Compound & System & Functional & Remark & Result \\
\hline
Ta3/H-Si(111), with one H on every top Si atom & lowest-energy configuration found, surface reaction allowed & DFT (PBEsol) & the same calculation in r2SCAN+rVV10 missed its lab check; it reacts with the surface, and a lower structure may well be missing & per-atom dissociation energy of the supported cluster into isolated adatoms 1.32 eV; energy per atom above the bulk-metal reference 1.87 eV; Eb/n relative to isolated gas-phase atoms (positive = bound) 7.06 eV \\
Mo 2-atom cluster supported on TiN(111) with a complete O layer occupying the next layer of N sites & lowest-lying isomer found, unreacted with the support & r²SCAN+rVV10 & this method missed its lab check; an idealized termination & per-atom dissociation energy of the supported cluster into isolated adatoms 0.15 eV; energy cost of splitting off one atom as an isolated adatom 0.30 eV; energy per atom above the bulk-metal reference 3.19 eV; Eb/n relative to isolated gas-phase atoms (positive = bound) 2.80 eV \\
cluster of 2 Au atoms on the bare (0001) surface of α-Al₂O₃ & lowest-lying isomer found, unreacted with the support & r²SCAN+rVV10 & this method missed its lab check; the flat form isn't level & per-atom dissociation energy of the supported cluster into isolated adatoms 1.07 eV; energy cost of splitting off one atom as an isolated adatom 2.14 eV; energy per atom above the bulk-metal reference 1.52 eV; Eb/n relative to isolated gas-phase atoms (positive = bound) 2.30 eV \\
a 4-atom Au cluster on bare cubic TaN(100), distorted & lowest form found, unreacted with the surface & r²SCAN+rVV10 & this method missed its lab check; a larger cell may hold a lower, longer shape; the slab's magnetism may be an artefact; a soft, vacancy-free slab, unlike the real crystal & per-atom dissociation energy of the supported cluster into isolated adatoms 0.21 eV; energy cost of splitting off one atom as an isolated adatom 0.30 eV; energy per atom above the bulk-metal reference 0.34 eV; Eb/n relative to isolated gas-phase atoms (positive = bound) 3.48 eV; E_frag (2 + 2 atoms, fragments adsorbed) 0.37 eV \\
3-atom Rh cluster on α-cristobalite SiO₂(101) at 4.9 F nm⁻² & lowest-lying isomer found, unreacted with the support & rev-vdW-DF2 & the same calculation in r2SCAN+rVV10 missed its lab check; an atom lies within the surface; rests on an intact structure that is metastable against reacting with the surface; the flat form isn't level & per-atom dissociation energy of the supported cluster into isolated adatoms 1.53 eV; energy cost of splitting off one atom as an isolated adatom 2.80 eV \\
cluster of 6 Ta atoms on Cu(100) & lowest-lying isomer found, unreacted with the support & DFT (PBEsol) & the same calculation in r2SCAN+rVV10 missed its lab check; a larger cell may hold a lower, longer shape; rests on an intact structure that is metastable against reacting with the surface & per-atom dissociation energy of the supported cluster into isolated adatoms 2.00 eV; energy cost of splitting off one atom as an isolated adatom 2.37 eV; energy per atom above the bulk-metal reference 1.68 eV; Eb/n relative to isolated gas-phase atoms (positive = bound) 7.25 eV; E_frag (4 + 2 atoms, fragments adsorbed) 2.28 eV; E_frag (3 + 3 atoms, fragments adsorbed) 2.61 eV \\
Al3 cluster adsorbed on monolayer MoS₂ & lowest-lying isomer found, unreacted with the support & DFT (PBEsol) & the same calculation in r2SCAN+rVV10 missed its lab check; the program warned about an electronic state; a cluster changed between flat and heaped in this method; the heaped form may be barely stable, or a saddle & per-atom dissociation energy of the supported cluster into isolated adatoms 0.40 eV; energy cost of splitting off one atom as an isolated adatom 0.68 eV; energy per atom above the bulk-metal reference 1.75 eV; Eb/n relative to isolated gas-phase atoms (positive = bound) 2.06 eV \\
a 2-atom Co cluster on bare β-Mo2N(001) & lowest form found, unreacted with the surface & r²SCAN+rVV10 & this method missed its lab check; rests on an intact structure that is metastable against reacting with the surface; the slab's magnetism may be an artefact; its magnetic state differs between methods & per-atom dissociation energy of the supported cluster into isolated adatoms -0.02 eV; energy cost of splitting off one atom as an isolated adatom -0.04 eV; Eb/n relative to isolated gas-phase atoms (positive = bound) 3.74 eV \\
2-atom Au cluster on Ru(0001), with a full layer of H in fcc hollows & lowest-lying isomer found, unreacted with the support & r²SCAN+rVV10 & this method missed its lab check; rests on an intact structure that is metastable against reacting with the surface & per-atom dissociation energy of the supported cluster into isolated adatoms 0.08 eV; energy cost of splitting off one atom as an isolated adatom 0.16 eV; energy per atom above the bulk-metal reference 1.52 eV; Eb/n relative to isolated gas-phase atoms (positive = bound) 2.30 eV \\
Ti5 cluster adsorbed on clean MgO(100) & lowest-lying isomer found, unreacted with the support & rev-vdW-DF2 & the same calculation in r2SCAN+rVV10 missed its lab check & per-atom dissociation energy of the supported cluster into isolated adatoms 1.74 eV; energy cost of splitting off one atom as an isolated adatom 2.45 eV; energy per atom above the bulk-metal reference 1.87 eV; Eb/n relative to isolated gas-phase atoms (positive = bound) 3.51 eV; E_frag (3 + 2 atoms, fragments adsorbed) 3.36 eV \\
a 3-atom Sn cluster on Ta(110) & lowest form found, unreacted with the surface & r²SCAN+rVV10 & this method missed its lab check & per-atom dissociation energy of the supported cluster into isolated adatoms 0.24 eV; energy cost of splitting off one atom as an isolated adatom 0.39 eV; Eb/n relative to isolated gas-phase atoms (positive = bound) 4.57 eV \\